Simulation summary

gas-phase reaction Al(C$_2$H$_5$)$_3$ + HI → Al(C$_2$H$_5$)$_2$I + C$_2$H$_6$ by ωB97X-D3(BJ) → activation entropy at 298 K and 1 bar (from separated reactants, singlet path) -150.3 J/(mol K), zero-point contribution to the activation enthalpy (from separated reactants, singlet path) 4.4 kJ/mol
the reaction Mo((CH3)3CN)2(CH3NCH2)(N(CH3)2)* → Mo((CH3)3CN)2(N(CH3)2)* + CH3NCH2* on Mo/N-terminated β-Mo2N(001) by r²SCAN+rVV10//rev-vdW-DF2 (remark: this method puts whole depositions too far uphill; the program warned about an electronic state) → reaction energy (each species adsorbed separately) -0.57 eV
zinc-blende GaAs (F-43m), C on Ga's site, neutral, 1 unpaired electron by r2SCAN → distance from C to As (the nearest As) 2.14 Å, stretching force constant between C and As (the nearest As) 3.4 eV/Å², distance from C to As (the 2nd to 4th nearest As) 2.17 Å, stretching force constant between C and As (the 2nd to 4th nearest As) 2.1 eV/Å²
gas-phase reaction ZnClBr → ZnBr + Cl by a collision-limit estimate on CCSD(T)//PBE0-D3(BJ) (remark: not checked against measurements) → log10 of an upper bound on the high-pressure rate constant in s⁻¹ (200 °C) -30.6, log10 of an upper bound on the high-pressure rate constant in s⁻¹ (300 °C) -22.4, log10 of an upper bound on the high-pressure rate constant in s⁻¹ (400 °C) -16.6
substitutional nitrogen impurity (N_O) in an amorphous oxide of In and Ga in the atomic ratio 3:1, charge +1, as N bonded to an O, with O bonded to In at 2.22 Å, In at 2.32 Å, and N bonded to Ga at 1.88 Å, In at 2.14 Å, In at 2.31 Å by r2SCAN (remark: a learned potential made the glass) → O-N bond length 1.493 Å, highest harmonic wavenumber of the defect's atoms, with the host held 817 cm-1, Bader charge of that O -0.86 e, Bader charge of that N -0.89 e
bare Mo(110), N atom (in NH2; bonded to 2 H, and to 2 Mo of the surface) of the adsorbed product of the step NH3 → NH2* + H* (NH3 dissociates at a bond to H), coverage 0.89 per nm² by r²SCAN on r²SCAN+rVV10 geometries (remark: the product may have lower forms) → Bader charge of N (ground state) -1.33 e, Bader charge of N (with the core hole, counting its charge) -1.35 e, adsorbate's gain of Bader electrons with the core hole (which overstates the charge transfer) 0.51
Si(100)-(2×1):H,OH with one of each on every dimer and all OH along the same edge of the row, surface O atom (bonded to Si, and to Al of the adsorbate; level with the adsorbate-free surface's top heavy atom; one of 2 alike) beside the adsorbed product of the step O-H* + O-AlCl2* → (O)2AlCl* + HCl (earlier: AlCl3 monomer binds at O-H and loses Cl as HCl), coverage 0.85 per nm² by PBEsol ΔSCF on r²SCAN+rVV10 geometries (remark: its lab check passed, but had no case like this; the product may have lower forms) → core-level O 1s binding energy (from the vacuum level of the adsorbate-free surface, calibrated to one measured line) 535.72 eV
PtYGe (Pnma), r2SCAN structure, axes b < a < c by r²SCAN+SOC → ballistic conductance per area (across the (001) plane) 0.310 ×10¹⁵ S/m², ballistic conductance per area (across the (100) plane) 0.343 ×10¹⁵ S/m², ballistic conductance per area (across the (010) plane) 0.533 ×10¹⁵ S/m², ballistic conductance per area (across the (110) plane) 0.484 ×10¹⁵ S/m², ballistic conductance per area (across the (101) plane) 0.335 ×10¹⁵ S/m², ballistic conductance per area (across the (011) plane) 0.491 ×10¹⁵ S/m²
hexagonal BN, B vacancy neighboring a H interstitial defect, at the measured lattice, charge -2, C1 symmetry by PBEsol (remark: the structure may be metastable in r2SCAN) → bond length H-N (at the defect) 1.092 Å, distance H···N (to the nearest acceptor that the defect's H faces) 1.587 Å
InGaZnO$_4$ with an amorphous structure, O atom (of a hydroxyl; neighbours Ga at 1.98 Å (which has 5 O), In at 2.20 Å (6 O), Zn at 2.30 Å (5 O); H at 0.969 Å; 0.97 Å from the defect) at interstitial H (charge +1; as a hydroxyl; nearest metals Zn at 2.5 Å, Ga at 2.5 Å, In at 2.6 Å, Zn at 2.6 Å and In at 2.9 Å) by r²SCAN with half a core hole (remark: such values missed their lab check; a learned potential made the glass; includes a lasting rearrangement of the glass) → shift of the onset of the O K-edge absorption (relative to the same atom without the defect) 2.18 eV, shift of the centroid of the O K-edge absorption (relative to the same atom without the defect) 1.48 eV
wurtzite GaN, substitutional Na impurity at the Ga site, charge -1, spin 1/2, about Cs symmetry, nucleus: Na with 4 N at 2.19 to 2.26 Å, part of the defect, 2.26 Å from the atom with the most spin by HSE06 → quadrupole coupling eQVzz/h of ²³Na 6.19 MHz, field-gradient asymmetry η 0.15, net spin on the atom (in its Voronoi cell) 0.025 electrons, net s spin on the atom (in its PAW sphere) -0.001 electrons, net p spin on the atom (in its PAW sphere) 0.009 electrons
amorphous In-Zn oxide (In:Zn = 1:3), O atom (bonded to 4 Zn at 1.94 to 2.08 Å), defect-free, quenched sample 3 by r2SCAN (remark: such values missed their lab check; a learned potential made the glass) → quadrupole coupling C_Q of ¹⁷O 3.35 MHz, field-gradient asymmetry η 0.89
initially bare Al(100), after adsorbing 3.1 Cl per nm², removal of one surface atom as AlCl(g), 1.27 nm² cell by r²SCAN+rVV10 (remark: not checked against measurements; a rebuilt layer, which a real surface needn't reach; an upper bound) → removal energy (at the easiest site found, with any ligands taken from the surface) 2.30 eV
nitrided SiO$_2$ film on the Si(001) substrate, Si atom (bonded to 1 N at 1.76 Å and 3 Si at 2.35 to 2.52 Å; 1.2 Å into the Si from the interface) in a stack by PBEsol ΔSCF on HSE06 geometries (remark: atoms' shifts narrowly missed their lab check; one small model of the interface; the frozen core made Si's shifts 12% too large in test molecules) → core-level Si 2p binding-energy shift (relative to the mean line inside the Si) 0.72 eV, initial-state part of the Si 2p shift (relative to the mean line inside the Si) 0.52 eV, final-state (screening) part of the Si 2p shift (relative to the mean line inside the Si) 0.20 eV
gaseous GaI, name: gallium monoiodide by ωB97M-V//ωB97X-D3(BJ) (remark: not checked against measurements) → adiabatic electron affinity 0.48 eV
amorphous SiO$_2$ with 4.1 OH per nm² plus the O-MoO$_2$Br* groups left by O-H* + MoO$_2$Br$_2$ → O-MoO$_2$Br* + HBr, H2 adsorbed, 1.45 nm² cell by r²SCAN+rVV10 (remark: not checked against measurements; one patch of a glass that a learned potential made; the slab has a lower form) → molecular adsorption energy (negative if bound) -0.13 eV